Calculated properties

Compound; Symmetry; Case; Method; Density of states within about 0.4 eV of the Fermi level [states/eV per atom]
Zr₄SnSe₅Te₅; P3m1, trigonal; -; HSE06+D3(BJ); 0.128
Sc₂Cu₃Ga; R-3m, rhombohedral; Si substitutional on Ga, 1 in every 4 substituted; WC; 0.830